Computed values

| crystal | system | method | remark | distance from Zr to its nearest bonded O neighbour [angstrom] | longest Zr–O bond length [angstrom] | length of the Zr-O bond to the adsorbed species [angstrom] |
|---|---|---|---|---|---|---|
| (-111)-oriented monoclinic ZrO2 after surface hydroxylation (4.5 × 10¹⁴ OH/cm² in bridging sites) | surface Zr atom (bonded to 6 O, and to O of the adsorbate; 1.3 Å below the adsorbate-free surface's top heavy atom) beside reacted SOCl2 (split into OS (on O and Zr), HCl (with H from the slab, on Zr) and Cl (on Zr)), areal coverage of 0.75 per square nanometer | r2SCAN+rVV10 | other products may be lower | 2.02 | 2.57 | 2.25 |